How well do first-principles methods describe Hf5ZnSb3 (P63/mcm)?

Lattice constant a: experiment: 8.514 Å (Hf5Sn3Cu type) | calculated: r²SCAN 8.564 Å
Lattice constant c: experiment: 5.747 Å (Hf5Sn3Cu type) | calculated: r²SCAN 5.74 Å